formula & symmetry & theory & ΔE$_{f}$ [eV/atom] & experiment \\
\hline
CoZn & P4/mmm & r2SCAN meta-GGA & 0.01 & - \\
PdSiSe & P2$_{1}$3, cubic & r²SCAN+rVV10 & -0.43 & - \\
sodium metabismuthate & R3c, rhombohedral & HSE06 hybrid DFT & -1.04 & - \\
ZnBe13S15 & P3m1 & r2SCAN meta-GGA & -1.10 & - \\
BeCd2ZnAs8 & P1 & r²SCAN+rVV10 & -0.12 & - \\
B19 MoRh & - & r2SCAN meta-GGA & -0.19 & - \\
Fe$_{4}$RhAlSi$_{4}$ (iron rhodium aluminum silicide) & P4mm, tetragonal & r2SCAN meta-GGA & -0.38 & - \\
TiNb$_{2}$As$_{2}$Te$_{2}$ & P-3m1, trigonal & r²SCAN+rVV10 & -0.76 & - \\
dialuminum trisulfide & Cmc2$_{1}$, orthorhombic & r²SCAN+rVV10 & -1.23 & Al2S3 (P61): formation enthalpy -724 kJ/mol (single crystal, 298 K) \\
LiZnTiWO$_{6}$ & R3, rhombohedral & r²SCAN+rVV10 & -2.46 & - \\
magnesite (magnesium carbonate) & R-3c, rhombohedral & r2SCAN meta-GGA & -2.21 & formation enthalpy -1095.8 kJ/mol (298 K) \\
Cu$_{2}$Pt$_{2}$O$_{3}$ (copper platinum oxide) & I4$_{1}$/amd, tetragonal & r²SCAN+U & -0.50 & - \\
Ir-Pd-Pt compound IrPdPt & P-3m1, trigonal & r²SCAN+rVV10 & 0.00 & - \\
Ca3In4O8 & I4/mmm & r2SCAN meta-GGA & -2.03 & - \\
Ca$_{3}$LaTa$_{4}$C$_{2}$N$_{6}$ & R-3m, rhombohedral & r2SCAN meta-GGA & -1.16 & - \\
LaDyTi$_{2}$O$_{5}$S$_{2}$ & Cmmm, orthorhombic & r2SCAN meta-GGA & -3.19 & - \\
BaWNF$_{5}$ & Pna2$_{1}$, orthorhombic & HSE06 hybrid DFT & -2.74 & - \\
Sn$_{2}$Te$_{3}$ (tin telluride) & R-3m, rhombohedral & r²SCAN+rVV10 & -0.23 & - \\
Pr$_{2}$BC$_{2}$ & I4/mmm, tetragonal & r2SCAN meta-GGA & -0.41 & - \\
Ta3Bi & P4/nmm & r²SCAN+rVV10 & 0.02 & - \\
DyAlO3 & P63/mmc & r2SCAN meta-GGA & -3.55 & DyAlO3 (perovskite, Pnma): formation enthalpy -1794.6 kJ/mol (298 K) \\
CsTl$_{3}$Sn$_{4}$TeS$_{5}$ & P2$_{1}$, monoclinic & r²SCAN+rVV10 & -0.55 & - \\
Zr-Ti-Ir compound Zr$_{3}$Ti$_{2}$Ir$_{3}$ & P6$_{3}$/mcm, hexagonal & DFT (PBEsol) & -0.79 & - \\
Hf4NbTe2 & I4/mmm & r²SCAN+rVV10 & -0.47 & - \\
Mo$_{6}$P$_{5}$Te$_{2}$ & R3m, rhombohedral & r²SCAN+D4 & -0.61 & - \\
Ho-Sc-Ni compound HoScNi & Pnma, orthorhombic & r2SCAN meta-GGA & -0.33 & - \\
Mg$_{2}$W$_{3}$O$_{8}$ (magnesium tungsten oxide) & R3m, rhombohedral & r²SCAN+U & -2.22 & - \\
PbTaS3 & Pnma & r2SCAN meta-GGA & -0.92 & - \\
Cu$_{2}$Be$_{4}$O$_{5}$ (copper beryllium oxide) & C2, monoclinic & r²SCAN+U & -2.16 & - \\
GaAl$_{4}$As$_{5}$ (gallium aluminum arsenide) & P3m1, trigonal & r²SCAN+rVV10 & -0.57 & - \\
ZnSc$_{26}$N$_{27}$ (zinc scandium nitride) & Fm-3m, cubic & r2SCAN meta-GGA & -2.07 & - \\
LaO(O2) & Cmcm & r²SCAN+rVV10 & -2.37 & - \\